DFT results

## amorphous InGaZnO4 of low density (5.24 g/cm³), O atom (bonded to 1 Ga and 2 Zn; to 1 In, 1 Ga and 1 Zn without the defect; 1.63 Å from the defect) at an O vacancy (charge +2; the missing O was bonded to 1 In, 2 Ga and 1 Zn; nearest metals Ga at 1.9 Å, Ga at 2.0 Å, Zn at 2.1 Å, In at 2.5 Å and Zn at 3.7 Å)
LAK on r2SCAN geometries results
remark: such values missed their lab check; a learned potential made the glass; includes a lasting rearrangement of the glass
oxygen-17 quadrupolar coupling C_Q: 5.27 MHz